Computed values

Calculations on adsorbed BOC(CF3)(CHC(CF3)(O)) on Rh(111) with rev-vdW-DF2 yield a shortest B–Rh bond length between adsorbate and surface of 2.06 Å, a shortest C–Rh bond length between adsorbate and surface of 2.08 Å, a shortest O–Rh bond length between adsorbate and surface of 2.20 Å, an adsorbate B–O bond length of 1.38 Å, a longest intra-adsorbate O-C bond length of 1.42 Å and a longest C-C bond length in the adsorbate of 1.53 Å.